Simulation summary

[r2SCAN] V6NiSi [Pm-3], (210) face: surface energy per unit area = 2.57 J/m²
[r2SCAN] Ta3Rh [Pm-3n], (211) face: surface energy per unit area = 2.96 J/m²